{"formula": "Al substituting for Ni at the coincidence interface of Si-terminated NiSi2(111) with Ti-terminated TiN(111)", "case": "most stable site, one solute atom per 0.88 nm², matched at 7:12 surface cells, rotated by 10.9°, TiN strained by -2.8% and -2.8%", "xc": "r2SCAN", "remark": "an idealized interface, with no sites tried inside the TiN", "d_min(Al-Si) at the Al solute [Å]": 2.45, "d_min(Al-Ti) at the Al solute [Å]": 2.73, "Bader partial charge of the Al impurity atom [e]": 1.55, "Hirshfeld magnetic moment on the Al solute atom [μB]": 0.00, "V_Vor(Al solute) [Å3]": 15.5}
{"formula": "C54 TiSi₂(001)/bilayer-graphene coincidence interface with Al at a substitutional Si site", "case": "most stable site, one solute atom per 0.59 nm², matched at 1:4 surface cells, rotated by 0.1°, graphene strained by -2.8% and -3.4%, with a the shortest axis and c the longest", "xc": "r2SCAN+rVV10", "remark": "an idealized interface, with no sites tried inside the graphene", "d_min(Al-Si) at the Al solute [Å]": 2.50, "d_min(Al-Ti) at the Al solute [Å]": 2.73, "Bader partial charge of the Al impurity atom [e]": 1.17, "V_Vor(Al solute) [Å3]": 18.4}